First-principles data

Crystal, Space group, System, Theory, Remark, Result
NiSi2, Fm-3m, "fluorite-type structure, in tension along [100], other stresses relaxed", r²SCAN, -, strain energy (at 15% tensile strain) 81.2 meV/atom; strain energy (at 17.5% tensile strain) 108.6 meV/atom; strain energy (at 20% tensile strain) 139.1 meV/atom; strain energy (at 22.5% tensile strain) 172.6 meV/atom; strain energy (at 25% tensile strain) 208.5 meV/atom; strain energy (at 27.5% tensile strain) 246.3 meV/atom
O2Ti, P42/mnm, "rutile-type structure, in shear on (110) along [001], other stresses relaxed", r²SCAN, -, strain energy (at 1.4% shear strain) 0.8 meV/atom
HfSi2, Cmcm, "C49 structure, axes c < a < b, in shear on (100) along [001], other stresses relaxed", r²SCAN, -, strain energy (at 1.4% shear strain) 1.3 meV/atom; strain energy (at 3.5% shear strain) 7.9 meV/atom; strain energy (at 7% shear strain) 31.1 meV/atom; strain energy (at 10.5% shear strain) 68.1 meV/atom
NiGe, Pnma, "MnP-type structure, axes b < a < c, in tension along [100], other stresses relaxed", r²SCAN, -, strain energy (at 1% tensile strain) 0.6 meV/atom; strain energy (at 2.5% tensile strain) 3.2 meV/atom; strain energy (at 5% tensile strain) 10.4 meV/atom; strain energy (at 7.5% tensile strain) 21.8 meV/atom; strain energy (at 10% tensile strain) 36.1 meV/atom; strain energy (at 12.5% tensile strain) 52.9 meV/atom
Ru, P63/mmc, "ordered alloy with Ir on 1 of 16 Ru sites, neutral Ru15Ir cell of symmetry P-6m2, in tension along [0001], other stresses relaxed", r²SCAN, -, strain energy (at 1% tensile strain) 2.4 meV/atom; strain energy (at 2.5% tensile strain) 14.7 meV/atom; strain energy (at 5% tensile strain) 56.7 meV/atom; strain energy (at 7.5% tensile strain) 122.1 meV/atom; strain energy (at 8.8% tensile strain) 162.1 meV/atom; strain energy (at 10% tensile strain) 205.5 meV/atom
NbSi2, P6222, "C40 structure, in tension along [2-1-10], other stresses relaxed", r²SCAN, -, strain energy (at 15% tensile strain) 237.4 meV/atom; strain energy (at 17.5% tensile strain) 300.1 meV/atom; strain energy (at 20% tensile strain) 363.1 meV/atom; strain energy (at 22.5% tensile strain) 424.3 meV/atom
RuSi, Pm-3m, "in compression along [100], other stresses relaxed", r²SCAN, past the first instability in r2SCAN, strain energy (at 12% compressive strain) 363.0 meV/atom; strain energy (at 14% compressive strain) 515.8 meV/atom; strain energy (at 16% compressive strain) 690.0 meV/atom; strain energy (at 17% compressive strain) 779.9 meV/atom; strain energy (at 18% compressive strain) 869.0 meV/atom
Al3Ta, I4/mmm, "D022 structure, in uniaxial strain normal to (100), lateral lattice held", r²SCAN, -, strain energy (at 1.2% tensile strain) 1.9 meV/atom; strain energy (at 3% tensile strain) 11.5 meV/atom; strain energy (at 6% tensile strain) 43.7 meV/atom; strain energy (at 9% tensile strain) 93.6 meV/atom; strain energy (at 12% tensile strain) 157.9 meV/atom; strain energy (at 15% tensile strain) 233.7 meV/atom